At the ωB97M-V//r2SCAN+rVV10 level, tricarbonyl(trimethylenemethane)ruthenium adsorbed on a full inhibitor layer of butanethiol (bound by BuSH → C4H9S* + H*; 0.8 per nm²) on bare amorphous HfO2 (1.19 nm² cell) (remark: not checked against measurements; one patch of a glass that a learned potential made) shows a molecular adsorption energy (negative if bound) of -1.18 eV.
According to optB88-vdW//r2SCAN+rVV10, the reaction C4H10N* → C4H8 + NH2* at a full inhibitor layer of butylamine (bound by BuNH2 → C4H10N* + ½ H2; 5.6 per nm²) on pristine TiN(100) (1.78 nm² of surface per supercell) (remark: r2SCAN+rVV10 missed its lab check on layers' densities and losses) has an activation barrier of 2.46 eV, a reaction energy (to the adsorbed products) of 0.71 eV, a reaction energy (to the separated products) of 1.29 eV and a desorption energy of the gaseous product of 0.58 eV.
According to HSE06-D3(BJ)//r2SCAN+rVV10, MoO2Cl2 adsorbed on a full inhibitor layer of octylphosphonic acid (bound by OctPO3H2 + OH* → PC8H18O3* + H2O; 4.1 per nm²), less one molecule per cell, on a-SiO₂ with a surface OH coverage of 4.1 per nm² (1.45 nm² of surface per supercell) (remark: not checked against measurements; one patch of a glass that a learned potential made; the reference layer relaxed to a lower form; the slab has a lower form) has a molecular adsorption energy (negative if bound) of -0.47 eV.
According to rev-vdW-DF2//r2SCAN+rVV10, tricarbonyl(trimethylenemethane)ruthenium adsorbed on a full inhibitor layer of butanethiol (bound by BuSH → C4H9S* + ½ H2; 5.9 per nm²) on clean (100) facet of Cu (1.01 nm² of surface per supercell) (remark: not checked against measurements) has a molecular adsorption energy (negative if bound) of -0.29 eV.
At the HSE06-D3(BJ)//r2SCAN+rVV10 level, the reaction O-H* + MoCl5 → O-MoCl4* + HCl on hydroxylated wurtzite ZnO(0001), with 5.6 bridging OH per nm² (1.08 nm² cell) (remark: r2SCAN+rVV10 missed its lab check on barriers; a higher saddle may lie on the way; includes a rearrangement of the surface; the polar slab has an unscreened field; the saddle may be that of another motion) shows an activation barrier (from the adsorbed state) of 1.73 eV.
At the transition-state theory on rev-vdW-DF2//r2SCAN+rVV10 level, the reaction C8H18O3P* → C8H18O2P* + O* at a full inhibitor layer of octylphosphonic acid (bound by OctPO3H2 → PC8H18O3* + ½ H2; 5.4 per nm²) on clean (110) facet of W (1.48 nm² of surface per supercell) (remark: r2SCAN+rVV10 missed its lab check on layers' densities and losses; an unconfirmed saddle; faster ways of decomposing weren't searched; the product can fall back, so it assumes a further step that takes 1 s; the products may lie far above their lowest places; the saddle covers only part of the step; with estimated vibrations) shows a log10 of the net rate per site in s⁻¹, ignoring competing reactions (150 °C) of 2.4, a log10 of the net rate per site in s⁻¹, ignoring competing reactions (250 °C) of 2.5, a log10 of the net rate per site in s⁻¹, ignoring competing reactions (350 °C) of 2.1 and a log10 of the net rate per site in s⁻¹, ignoring competing reactions (450 °C) of 1.8.
According to transition-state theory on r2SCAN+rVV10, the reaction [C4H7O2]* + HfCl4 → Cl* + [C4H7O2]HfCl3* at a full inhibitor layer of butanoic acid (bound by nPrCOOH → C4H7O2* + ½ H2; 6.3 per nm²), less one molecule per cell, on clean (0001) facet of Ru (10 Pa gas pressure, 1.57 nm² cell) (remark: not checked against measurements; from a constrained structure, not a true saddle; the top may be a constrained point on the way into the layer; with estimated vibrations) has a log10 of the prefactor of the reaction from the adsorbed state in s⁻¹ (250 °C) of 12.0.
At the transition-state theory on r2SCAN+rVV10 level, the reaction MoF6 → MoF4* + F* + F* at a full inhibitor layer of butylphosphonic acid (bound by BuPO3H2 → PC4H10O3* + ½ H2; 5.9 per nm²) on bare Mo(110) (1.54 nm² cell, gas at 10 Pa) (remark: not checked against measurements; a higher saddle may lie on the way; an inhibitor lifts off the surface, over an unknown barrier; each molecule is taken to wait as the bound ion; from a constrained structure, not a true saddle; includes a rearrangement of the surface; the inhibitors move aside, over an unknown barrier; the top may be a constrained point on the way into the layer; with estimated vibrations) shows a log10 of the reverse rate constant in s⁻¹ (400 °C) of 11.7.
At the transition-state theory on HSE06-D3(BJ)//r2SCAN+rVV10 level, the reaction N-H* + Mo(PhEt)2 → N-Mo(PhEt)(PhEt·H)* (Mo(PhEt)2 = bis(ethylbenzene)molybdenum) on β-Si3N4(0001) with 6.0 OH and 6.0 NH per nm² (1.50 nm² cell, gas at 10 Pa) (remark: r2SCAN+rVV10 missed its lab check on sticking probabilities; a lower path may exist; a structure isn't fully relaxed; its electronic state is in doubt; the path runs on past a lower product; the product can fall back, so it assumes a further step that takes 1 s; the slab has a lower form; with estimated vibrations) shows a log10 of the net rate per site in s⁻¹, ignoring competing reactions (150 °C) of -60.5, a log10 of the net rate per site in s⁻¹, ignoring competing reactions (250 °C) of -51.8, a log10 of the net rate per site in s⁻¹, ignoring competing reactions (350 °C) of -45.9 and a log10 of the net rate per site in s⁻¹, ignoring competing reactions (450 °C) of -41.6.
At the r2SCAN+rVV10 level, the reaction EtOH → OEt* + H* (by O-H scission, with the H going to the surface's N; EtOH = ethanol) on distorted cubic TaN(100), bare (1.54 nm² of surface per supercell) (remark: not checked against measurements; a structure isn't fully relaxed; the ideal slab's distortion is peculiar to this cell) shows a reaction energy (from the separated reactants to the adsorbed products) of -1.93 eV.
According to rev-vdW-DF2//r2SCAN+rVV10, the reaction Hf(MeCp)2Me2 → Hf(MeCp)Me2* + MeCp* (Hf(MeCp)2Me2 = dimethylbis(methylcyclopentadienyl)hafnium) on bare Co(0001) (1.47 nm² cell) (remark: not checked against measurements) has a reaction energy (from the separated reactants to the adsorbed products) of -2.16 eV.
At the transition-state theory on r2SCAN+rVV10 level, the reaction Ru(dmbd)(CO)3 → Ru(dmbd)(CO)2* + CO (Ru(dmbd)(CO)3 = tricarbonyl(2,3-dimethylbutadiene)ruthenium) on Al₂O₃ (amorphous, 7.2 surface F per nm²) (10 Pa gas pressure, 1.11 nm² cell) (remark: this method missed its lab check on sticking probabilities; one patch of a glass that a learned potential made; the slab has a lower form) shows a Arrhenius activation energy of the reaction from the adsorbed state (250 °C) of 1.50 eV, a log10 of the prefactor of the reaction from the adsorbed state in s⁻¹ (250 °C) of 13.7, a log10 of the rate constant of the reaction from the adsorbed state in s⁻¹ (250 °C) of -0.7, a log10 of the reverse rate constant in s⁻¹ (250 °C) of 10.5 and a log10 of the reaction probability per collision (250 °C) of -8.6.
According to transition-state theory on HSE06-D3(BJ)//r2SCAN+rVV10, the reaction O-H* + Hf(OtBu)4 → O-Hf(OtBu)3* + tBuOH (Hf(OtBu)4 = tetrakis(tert-butoxo)hafnium) on a-InGaZnO₄ with a surface OH coverage of 6.9 per nm² (10 Pa gas pressure, 2.33 nm² cell) (remark: r2SCAN+rVV10 missed its lab check on sticking probabilities; includes a rearrangement of the surface; one patch of a glass that a learned potential made; the adsorbed molecule has a nearly broken bond; the slab has a lower form) has a Arrhenius activation energy of the reaction from the adsorbed state (250 °C) of 0.23 eV and a log10 of the rate constant of the reaction from the adsorbed state in s⁻¹ (250 °C) of 9.6.